Calculated properties

CCHCHC adsorbed on the Mo(110) surface | RPBE//rev-vdW-DF2 (remark: the same calculation in rev-vdW-DF2 missed its lab check) | formation energy ΔEf with respect to gaseous CH4 and H2 4.27 eV
Si(CH3)2(OC(CF3)(CHC(CF3)(O))) adsorbed on the Ru(0001) surface | optB88-vdW//rev-vdW-DF2 (remark: the same calculation in rev-vdW-DF2 missed its lab check) | formation energy against CH4(g), SiH4(g), H2O(g), HF(g) and H2(g) 6.28 eV
N_O in a-InGaZnO4, O site, original bond lengths 1.83 Å (Ga) and 2.11, 2.18, 2.27 Å (In), Fermi energy at the CBM, relative to ½N2 and ½O2 | HISS (remark: a learned potential made the glass; not checked against measurements, and a related check on crystals missed; one site in one model) | E_f (q = +1) 6.43 eV | E_f (q = -1) 3.64 eV